Within TASK, Sc3OsC4 (space group Immm) (remark: not checked against measurements; the lattice has imaginary phonons at 295 K in one or more functionals) is found to have a SF, summed over both spins of 16.9 Å⁻², an average Fermi velocity of 5.02 ×10⁵ m/s and a DOS at EF of 0.253 states/(eV atom).
Within HSE06, YCoGe2 (space group Cmcm) (remark: not checked against measurements; this method has a lower state, which isn't used) is found to have a SF, summed over both spins of 22.3 Å⁻², an average Fermi velocity of 7.58 ×10⁵ m/s and a DOS at EF of 0.326 states/(eV atom).
LuCu2 (space group Imma) was studied in r²SCAN (remark: not checked against measurements), where its SF, summed over both spins equals 26.2 Å⁻², its average Fermi velocity equals 6.05 ×10⁵ m/s and its DOS at EF equals 0.513 states/(eV atom).